Calculated properties

With PBE, we obtain for AuSn₃ (space group No. 221) an average electron speed at the Fermi level of 8.873 10⁵ m/s, a Hill shear modulus of 6.67 GPa, a Hill Young's modulus EH of 19.30 GPa, a single-crystal elastic constant C11 of 62.99 GPa, a single-crystal elastic constant C12 of 58.58 GPa and a single-crystal elastic constant C44 of 13.40 GPa.
Calculations on AgAl (space group No. 164) with r2SCAN yield an average electron speed at the Fermi level of 8.705 10⁵ m/s.
Calculations on hexagonal close-packed magnesium metal with r2SCAN (remark: doubtful) yield an average electron speed at the Fermi level of 9.213 10⁵ m/s.
With PBE, we obtain for B2 ZrRu (space group No. 221) (-1.5% isotropic strain within the (001) plane) (remark: doubtful) an average electron speed at the Fermi level of 6.048 10⁵ m/s.